Calculated properties

With r2SCAN, we obtain for the Mn-Ni-Ir compound MnNi2Ir [P4/mmm, no. 123] an interband contribution to ε2 at 0.5 eV of 77, an interband contribution to ε2 at 0.75 eV of 46, an interband contribution to ε2 at 1 eV of 52, an interband contribution to ε2 at 1.25 eV of 38, an interband contribution to ε2 at 1.5 eV of 32 and an interband contribution to ε2 at 2 eV of 30.
Calculations on the Ca-Cu-Ga compound Ca3Cu3Ga [C2/m, no. 12] with r2SCAN yield an interband contribution to ε2 at 3 eV of 5.9 and an interband contribution to ε2 at 5 eV of 3.7.
Calculations on the V-Mn-Ga compound VMnGa [P63/mmc, no. 194] with r2SCAN yield an interband contribution to ε2 at 3 eV of 15 and an interband contribution to ε2 at 5 eV of 8.0.
With r²SCAN+rVV10, we obtain for Y4SbSe2 [Cmcm] an interband contribution to ε2 at 3 eV of 6.7 and an interband contribution to ε2 at 5 eV of 7.5.
With r²SCAN+rVV10, we obtain for europium ruthenium boride (EuRuB) [P4/nmm, no. 129] an interband contribution to ε2 at 3 eV of 8.0 and an interband contribution to ε2 at 5 eV of 7.2.
Calculations on Zr2FeZn3 [R-3m] with r2SCAN yield an interband contribution to ε2 at 0.5 eV of 44, an interband contribution to ε2 at 0.75 eV of 41, an interband contribution to ε2 at 1 eV of 39, an interband contribution to ε2 at 1.25 eV of 35, an interband contribution to ε2 at 1.5 eV of 29 and an interband contribution to ε2 at 2 eV of 19.
With r2SCAN, we obtain for calcium scandium hafnium arsenide (Ca3Sc2HfAs6) [C2/m, no. 12] an interband contribution to ε2 at 0.5 eV of 9.4, an interband contribution to ε2 at 0.75 eV of 20, an interband contribution to ε2 at 1 eV of 14, an interband contribution to ε2 at 1.25 eV of 6.9, an interband contribution to ε2 at 1.5 eV of 11 and an interband contribution to ε2 at 2 eV of 9.6.
With r2SCAN, we obtain for the Ho-Pt compound HoPt2 [Fd-3m, no. 227] an interband contribution to ε2 at 3 eV of 14 and an interband contribution to ε2 at 5 eV of 6.1.
Calculations on lutetium mercury nitride (Lu3HgN) [Pm-3m, no. 221] with r2SCAN yield an interband contribution to ε2 at 3 eV of 12 and an interband contribution to ε2 at 5 eV of 6.9.
Calculations on the Ta-Ir-Zn compound TaIr2Zn [Pmmm, no. 47] with r2SCAN yield an interband contribution to ε2 at 3 eV of 23 and an interband contribution to ε2 at 5 eV of 12.
Calculations on silver manganese oxide (AgMnO3) [Cmmm, no. 65] with r²SCAN+U yield an interband contribution to ε2 at 0.5 eV of 4.2, an interband contribution to ε2 at 0.75 eV of 4.5, an interband contribution to ε2 at 1 eV of 4.8, an interband contribution to ε2 at 1.25 eV of 4.0, an interband contribution to ε2 at 1.5 eV of 8.7 and an interband contribution to ε2 at 2 eV of 8.6.
With r2SCAN, we obtain for the Sc-Mg-Pt compound Sc4Mg3Pt [P4/mmm, no. 123] an interband contribution to ε2 at 3 eV of 7.4 and an interband contribution to ε2 at 5 eV of 9.2.
Calculations on the Y-Mg-Ag compound YMg4Ag2 [Cmmm, no. 65] with r2SCAN yield an interband contribution to ε2 at 3 eV of 7.4 and an interband contribution to ε2 at 5 eV of 2.2.
Calculations on the Ca-Pt-In compound Ca2PtIn [P4/mmm, no. 123] with r2SCAN yield an interband contribution to ε2 at 0.5 eV of 26, an interband contribution to ε2 at 0.75 eV of 26, an interband contribution to ε2 at 1 eV of 29, an interband contribution to ε2 at 1.25 eV of 31, an interband contribution to ε2 at 1.5 eV of 14 and an interband contribution to ε2 at 2 eV of 6.1.
With r2SCAN, we obtain for the Ta-Au-Zn compound TaAu3Zn2 [P4/mmm, no. 123] an interband contribution to ε2 at 3 eV of 15 and an interband contribution to ε2 at 5 eV of 5.5.
With r2SCAN, we obtain for the Hf-Zr-Cu-In compound HfZrCuIn [P4mm, no. 99] an interband contribution to ε2 at 0.5 eV of 76, an interband contribution to ε2 at 0.75 eV of 61, an interband contribution to ε2 at 1 eV of 40, an interband contribution to ε2 at 1.25 eV of 29, an interband contribution to ε2 at 1.5 eV of 27 and an interband contribution to ε2 at 2 eV of 14.
With r2SCAN, we obtain for calcium palladium arsenide (Ca3Pd4As4) [Pmmm, no. 47] an interband contribution to ε2 at 0.5 eV of 41, an interband contribution to ε2 at 0.75 eV of 28, an interband contribution to ε2 at 1 eV of 19, an interband contribution to ε2 at 1.25 eV of 17, an interband contribution to ε2 at 1.5 eV of 14 and an interband contribution to ε2 at 2 eV of 10.
With r2SCAN, we obtain for NiAl2 [I4/mmm] an interband contribution to ε2 at 0.5 eV of 37, an interband contribution to ε2 at 0.75 eV of 23, an interband contribution to ε2 at 1 eV of 10, an interband contribution to ε2 at 1.25 eV of 11, an interband contribution to ε2 at 1.5 eV of 11 and an interband contribution to ε2 at 2 eV of 11.
Calculations on scandium tin selenide (Sc3SnSe2) [Immm, no. 71] with r2SCAN yield an interband contribution to ε2 at 0.5 eV of 14, an interband contribution to ε2 at 0.75 eV of 10, an interband contribution to ε2 at 1 eV of 9.3, an interband contribution to ε2 at 1.25 eV of 9.5, an interband contribution to ε2 at 1.5 eV of 11 and an interband contribution to ε2 at 2 eV of 13.
With r2SCAN, we obtain for La4Rh7P6 [Im-3m] an interband contribution to ε2 at 0.5 eV of 54, an interband contribution to ε2 at 0.75 eV of 53, an interband contribution to ε2 at 1 eV of 34, an interband contribution to ε2 at 1.25 eV of 22, an interband contribution to ε2 at 1.5 eV of 17 and an interband contribution to ε2 at 2 eV of 18.
Calculations on the Mg-Al compound Mg5Al2 [Ibam, no. 72] with r2SCAN yield an interband contribution to ε2 at 3 eV of 7.3 and an interband contribution to ε2 at 5 eV of 1.2.
Calculations on SrPd9Ge2 [I41/amd] with r2SCAN yield an interband contribution to ε2 at 3 eV of 12 and an interband contribution to ε2 at 5 eV of 4.2.
With r2SCAN, we obtain for the Sr-Ag-In compound Sr3Ag4In2 [C2/m, no. 12] an interband contribution to ε2 at 0.5 eV of 79, an interband contribution to ε2 at 0.75 eV of 50, an interband contribution to ε2 at 1 eV of 34, an interband contribution to ε2 at 1.25 eV of 24, an interband contribution to ε2 at 1.5 eV of 20 and an interband contribution to ε2 at 2 eV of 15.
Calculations on the Y-Sc-Al compound Y2ScAl2 [P4/mbm, no. 127] with r2SCAN yield an interband contribution to ε2 at 3 eV of 7.3 and an interband contribution to ε2 at 5 eV of 8.9.
With r2SCAN, we obtain for Nb6RhGa [Pm-3] an interband contribution to ε2 at 0.5 eV of 114, an interband contribution to ε2 at 0.75 eV of 61, an interband contribution to ε2 at 1 eV of 70, an interband contribution to ε2 at 1.25 eV of 65, an interband contribution to ε2 at 1.5 eV of 53 and an interband contribution to ε2 at 2 eV of 32.
With r2SCAN, we obtain for platinum arsenide (Pt2As) [C2/m, no. 12] an interband contribution to ε2 at 0.5 eV of 69, an interband contribution to ε2 at 0.75 eV of 60, an interband contribution to ε2 at 1 eV of 43, an interband contribution to ε2 at 1.25 eV of 31, an interband contribution to ε2 at 1.5 eV of 26 and an interband contribution to ε2 at 2 eV of 18.
With r2SCAN, we obtain for Hf6ZnSb2 [P-62m] an interband contribution to ε2 at 0.5 eV of 30, an interband contribution to ε2 at 0.75 eV of 27, an interband contribution to ε2 at 1 eV of 30, an interband contribution to ε2 at 1.25 eV of 26, an interband contribution to ε2 at 1.5 eV of 24 and an interband contribution to ε2 at 2 eV of 21.
Calculations on Zr2CN [R-3m, no. 166] with r2SCAN yield an interband contribution to ε2 at 3 eV of 5.8 and an interband contribution to ε2 at 5 eV of 8.8.
Calculations on silver tantalum sulfide (AgTaS2) [P63/mmc, no. 194] with r2SCAN yield an interband contribution to ε2 at 3 eV of 5.4 and an interband contribution to ε2 at 5 eV of 6.5.
Calculations on the La-Hf-Rh compound LaHfRh2 [P4/mmm, no. 123] with r2SCAN yield an interband contribution to ε2 at 3 eV of 10 and an interband contribution to ε2 at 5 eV of 11.
With r2SCAN, we obtain for the Sc-Pd-Sn compound Sc6PdSn2 [P-62m, no. 189] an interband contribution to ε2 at 0.5 eV of 39, an interband contribution to ε2 at 0.75 eV of 30, an interband contribution to ε2 at 1 eV of 30, an interband contribution to ε2 at 1.25 eV of 25, an interband contribution to ε2 at 1.5 eV of 17 and an interband contribution to ε2 at 2 eV of 10.
Calculations on the Pt-Zn-Al compound Pt6ZnAl [P4/mmm, no. 123] with r2SCAN yield an interband contribution to ε2 at 0.5 eV of 22, an interband contribution to ε2 at 0.75 eV of 27, an interband contribution to ε2 at 1 eV of 30, an interband contribution to ε2 at 1.25 eV of 27, an interband contribution to ε2 at 1.5 eV of 24 and an interband contribution to ε2 at 2 eV of 29.